Calculated properties

A technetium-on-aluminum substitution in α-aluminium oxide (charge 0, spin 1, about C1 symmetry, nucleus: Al with 6 O at 1.85 to 1.98 Å, 3.51 Å from the atom with the most spin) was studied in DFT-HSE06, where its aluminum-27 nuclear quadrupole coupling eQV_zz/h equals 1.86 MHz, its asymmetry parameter η equals 0.39, its net spin within the atom's Voronoi cell equals 0.004 electrons, its N_s↑ − N_s↓ in the atom's PAW sphere equals 0.001 electrons, its site-projected net spin of p character (PAW sphere) equals 0.002 electrons and its atomic d spin population ρ_d (PAW sphere) equals 0.001 electrons.
B on Al's site next to B on Al's site in wurtzite AlN [P63mc] (charge +1, spin 1/2, about C1 symmetry, nucleus: Al with 4 N at 1.88 to 1.93 Å, 4.29 Å from the atom with the most spin) was studied in DD-PBE0 on HSE06 geometries, where its aluminum-27 nuclear quadrupole coupling eQV_zz/h equals 2.22 MHz and its net spin within the atom's Voronoi cell equals 0.011 electrons.
An aluminum-on-boron substitution paired with antisite boron on the nitrogen sublattice in hexagonal boron nitride (at the measured lattice, charge +3, spin 1/2, about Cs symmetry, nucleus: Al with 3 N at 1.98 to 1.99 Å and 1 B at 2.13 Å, part of the defect, 2.13 Å from the atom with the most spin) was studied in PBEsol on HSE06 geometries, where its aluminum-27 nuclear quadrupole coupling eQV_zz/h equals 10.2 MHz and its net spin within the atom's Voronoi cell equals 0.112 electrons.
Within DFT-HSE06, substitutional aluminum paired with substitutional oxygen in cubic carbon (C) [Fd-3m] (charge -2, spin 1/2, about C1 symmetry, nucleus: Al with 1 O at 1.64 Å and 4 C at 1.81 to 2.21 Å, part of the defect, 2.5 Å from the atom with the most spin) is found to have an aluminum-27 nuclear quadrupole coupling eQV_zz/h of -14.3 MHz, an asymmetry parameter η of 0.41, a net spin within the atom's Voronoi cell of 0.008 electrons, a N_s↑ − N_s↓ in the atom's PAW sphere of -0.001 electrons, a site-projected net spin of p character (PAW sphere) of -0.001 electrons and an atomic d spin population ρ_d (PAW sphere) of 0.002 electrons.
Al on Ga's site next to Mg on Ga's site in β-Ga2O3 [C2/m] (charge 0, spin 1/2, on the Ga site with 6 O at a mean 2.00 Å and the Ga site with 6 O at a mean 2.00 Å, about C1 symmetry, nucleus: Al with 6 O at 1.88 to 2.00 Å, part of the defect, 2.0 Å from the atom with the most spin) was studied in r2SCAN on HSE06 geometries, where its aluminum-27 nuclear quadrupole coupling eQV_zz/h equals 3.80 MHz and its net spin within the atom's Voronoi cell equals -0.007 electrons.
An aluminum-on-hafnium substitution paired with an indium-on-hafnium substitution in monoclinic hafnium dioxide (charge -1, spin 1/2, about C1 symmetry, nucleus: Al with 6 O at 1.84 to 2.18 Å, part of the defect, 1.87 Å from the atom with the most spin) was studied in r2SCAN on HSE06 geometries (remark: this charge is never the stable one), where its aluminum-27 nuclear quadrupole coupling eQV_zz/h equals -4.36 MHz and its net spin within the atom's Voronoi cell equals -0.005 electrons.
Within PBEsol on HSE06 geometries, Al on Ge's site next to Si on Ge's site in rutile GeO2 [P42/mnm] (charge 0, spin 1/2, about Cs symmetry, nucleus: Al with 6 O at 1.84 to 2.01 Å, part of the defect, 2.01 Å from the atom with the most spin) is found to have an aluminum-27 nuclear quadrupole coupling eQV_zz/h of -4.17 MHz and a net spin within the atom's Voronoi cell of -0.004 electrons.